| crystal | space group | case | method | remark | surface energy [J/m²] |
|---|---|---|---|---|---|
| cubic Al6BrFNa4O24Si6Tl4 | P23, no. 195 | (211) surface | r2SCAN | - | 0.99 |
| cubic Ca3Co4Ge4 | I-43m, no. 217 | (111) surface | r2SCAN | - | 1.38 |
| triclinic Hf2N2O | P1, no. 1 | (1-31) surface | r2SCAN+rVV10 | - | 1.74 |
| K6Mg3As4S12 | P-43m | (210) surface | r2SCAN | perhaps lowered by a distortion | 0.13 |
| LiCdBS3 | Cc | (010) surface | r2SCAN+rVV10 | - | 0.61 |
| tetragonal As4CdGa2Si | I-42m, no. 121 | (102) surface | r2SCAN+rVV10 | - | 0.80 |
| monoclinic Bi14O24S | Cm, no. 8 | (010) surface | r2SCAN | - | 0.64 |
| orthorhombic AlGaSiY | Cmcm, no. 63 | (150) surface | r2SCAN | - | 0.77 |
| rhombohedral As3In3TeZn | R3m, no. 160 | (01-12) surface | r2SCAN+rVV10 | - | 0.67 |
| orthorhombic Ga2O4Sr | Pnma, no. 62 | (111) surface | r2SCAN | - | 1.15 |
| Sc2SeS | P63/mmc | (20-21) surface | r2SCAN | - | 0.99 |
| monoclinic NbO2 | P2_1/c, no. 14 | (011) surface | r2SCAN | - | 1.12 |